Calculated properties

With DFT (r2SCAN), we obtain for the (100) facet of monoclinic Rh2Sc3Y2 in C2/m (Sc termination above Sc and YRh) a workfunction of 3.08 eV.
With DFT (r2SCAN), we obtain for the (110) facet of cubic perovskite strontium ferrate(IV) (a half-occupied layer of O termination above SrFeO) a workfunction of 5.77 eV.
Calculations on the (110) facet of kappa-AlCo3C in Pm-3m (a half-occupied layer of Co termination above CoAlC) with DFT (r2SCAN) yield a workfunction of 4.49 eV.
Calculations on the (110) facet of cubic In7Pd3 in Im-3m (In termination above Pd) with DFT (r2SCAN) yield a workfunction of 4.03 eV.
With r²SCAN+rVV10, we obtain for the (001) facet of monoclinic Bi4Sb3Te in Pm (Bi termination above Bi and 2 Sb) a workfunction of 3.91 eV.
Calculations on the (001) surface of LaAlGe in I41md (ending in Al over La) with DFT (r2SCAN) yield a workfunction of 4.45 eV.
With DFT (r2SCAN), we obtain for the (20-1) facet of monoclinic MgN3O9 in Cc (O termination above O and N) a workfunction of 7.86 eV.
With DFT (r2SCAN), we obtain for the (100) facet of C15 Co2Hf (2 Co termination above Hf) a workfunction of 4.20 eV.
Calculations on the (010) facet of monoclinic SnZnCu2Te3Se in Cm (ZnSnTeSe termination above CuTe) with r²SCAN+rVV10 yield a workfunction of 5.19 eV.
Calculations on the (01-12) facet of rhombohedral Sn3Te4 in R-3m (Sn termination above 2 Te) with r²SCAN+rVV10 yield a workfunction of 4.63 eV.
With DFT (r2SCAN), we obtain for the (001) facet of tetragonal MoW3 in P4/mmm (WMo termination above 2 W) a workfunction of 3.95 eV.
Calculations on the (010) surface of Cu3AsSe2S2 in Fmm2 (ending in CuAsS2 over Cu2Se2) with DFT (r2SCAN) yield a workfunction of 5.50 eV.